Simulation summary

La2NiPt in Amm2 by DFT (r2SCAN) → Vzz at the Ni nucleus 2.49 ×10²¹ V/m², EFG asymmetry parameter η at the Ni site 0.37, absolute value of the nuclear quadrupole coupling constant of nickel 9.77 MHz, position of the highest-frequency peak in the nickel NQR spectrum 5.00 MHz
orthorhombic Ba2GaGe in Amm2 by DFT (r2SCAN) → g(EF) 0.40 per eV per atom